| formula | space group | system | theory | remark | result |
|---|---|---|---|---|---|
| Na6PBi | #187 | - | SevenNet-0 (machine-learned potential) | - | elastic tensor component C44 7.42 GPa; ν_H 0.341; polycrystalline P-wave velocity 3.105 km/s; transverse sound velocity v_t of the polycrystalline aggregate 1.527 km/s; Debye temperature from elastic constants 168.4 K |
| NaBiZr2O6 | #123 | - | SevenNet-0+D3(BJ) (machine-learned potential) | - | elastic tensor component C44 34.51 GPa; ν_H 0.344; polycrystalline P-wave velocity 6.334 km/s; transverse sound velocity v_t of the polycrystalline aggregate 3.092 km/s; Debye temperature from elastic constants 427.9 K |
| ordered Ba0.5Ca0.5TiO3 | #99 | - | rigid-ion Morse (force field) | doubtful: it relaxed to a cell whose proportions differ from the given one's by over 8% | elastic tensor component C44 119.4 GPa; ν_H 0.280; polycrystalline P-wave velocity 7.499 km/s; transverse sound velocity v_t of the polycrystalline aggregate 4.144 km/s; Debye temperature from elastic constants 598.6 K |
| Ta3SnSe6 | P63/mcm | - | MACE-MPA-0 (machine-learned potential) | - | elastic tensor component C44 23.90 GPa; ν_H 0.270; polycrystalline P-wave velocity 3.590 km/s; transverse sound velocity v_t of the polycrystalline aggregate 2.015 km/s; Debye temperature from elastic constants 230.7 K |
| Zn3SSeTe | #156 | - | SevenNet-0 (machine-learned potential) | - | elastic tensor component C44 16.78 GPa; ν_H 0.351; polycrystalline P-wave velocity 4.054 km/s; transverse sound velocity v_t of the polycrystalline aggregate 1.944 km/s; Debye temperature from elastic constants 224.5 K |
| Zr4AlIn | P-6m2 | - | PET-OMAD-S (machine-learned potential) | - | elastic tensor component C44 44.27 GPa; ν_H 0.300; polycrystalline P-wave velocity 4.887 km/s; transverse sound velocity v_t of the polycrystalline aggregate 2.611 km/s; Debye temperature from elastic constants 315.7 K |
| Al2CS | #156 | - | PET-OMAD-S (machine-learned potential) | - | elastic tensor component C44 43.52 GPa; ν_H 0.244; polycrystalline P-wave velocity 8.201 km/s; transverse sound velocity v_t of the polycrystalline aggregate 4.773 km/s; Debye temperature from elastic constants 634.3 K |
| ScGa3O6 | R3 | - | SevenNet-l3i5 (machine-learned potential) | - | elastic tensor component C44 64.80 GPa; ν_H 0.323; polycrystalline P-wave velocity 7.130 km/s; transverse sound velocity v_t of the polycrystalline aggregate 3.647 km/s; Debye temperature from elastic constants 554.9 K |
| Sr3CdF8 | #221 | - | DFT (PBE) | - | elastic tensor component C44 20.65 GPa; ν_H 0.332; polycrystalline P-wave velocity 4.861 km/s; transverse sound velocity v_t of the polycrystalline aggregate 2.438 km/s; Debye temperature from elastic constants 322.9 K |
| GeSi3C | #160 | - | MACE-MPA-0 (machine-learned potential) | - | elastic tensor component C44 38.74 GPa |
| ordered GaP0.5As0.25Sb0.25 | #111 | fixed In4P2AsSb cell | GFN1-xTB (tight binding) | - | elastic tensor component C44 26.40 GPa; ν_H 0.158; polycrystalline P-wave velocity 3.895 km/s; transverse sound velocity v_t of the polycrystalline aggregate 2.482 km/s; Debye temperature from elastic constants 265.4 K |
| ordered Ba0.5Sr0.5ZrO3 | #121 | - | rigid-ion Morse (force field) | - | elastic tensor component C44 77.80 GPa; ν_H 0.244; polycrystalline P-wave velocity 7.081 km/s; transverse sound velocity v_t of the polycrystalline aggregate 4.121 km/s; Debye temperature from elastic constants 558.0 K |
| AlB3N2P2 | #160 | - | GFN1-xTB (tight binding) | - | elastic tensor component C44 98.54 GPa |
| Cd2PI | R-3m | - | MACE-MPA-0 (machine-learned potential) | - | elastic tensor component C44 8.88 GPa; ν_H 0.370; polycrystalline P-wave velocity 3.238 km/s; transverse sound velocity v_t of the polycrystalline aggregate 1.470 km/s; Debye temperature from elastic constants 166.2 K |
| SrS2 | I4/mcm | - | SevenNet-0 (machine-learned potential) | - | elastic tensor component C44 14.56 GPa; ν_H 0.341; polycrystalline P-wave velocity 4.218 km/s; transverse sound velocity v_t of the polycrystalline aggregate 2.071 km/s; Debye temperature from elastic constants 238.8 K |
| InAlO3 | R32 | - | MACE-MPA-0 (machine-learned potential) | - | elastic tensor component C44 79.94 GPa; ν_H 0.299; polycrystalline P-wave velocity 7.199 km/s; transverse sound velocity v_t of the polycrystalline aggregate 3.855 km/s; Debye temperature from elastic constants 579.1 K |